Simulation summary

crystal & space group & theory & remark & result \\
\hline
Sr$_2$Mg$_2$Al$_{15}$ & R$\bar{3}$m, No. 166 & r²SCAN & - & CIE L* 91; CIELAB red-green coordinate a* 0.00; CIE b* -1; C* value in CIELAB color space 1 \\
Sc$_3$Mg$_2$Cu$_3$ & Immm, No. 71 & r²SCAN & metallic, and in good metals electrons carry most of the heat & bulk modulus divided by modulus of rigidity 1.95; longitudinal acoustic velocity 5.35 km/s; v$_t$ 2.95 km/s; Debye velocity 3.29 km/s; Debye temperature 372 K; κ$_L$,min 0.90 W/(m K) \\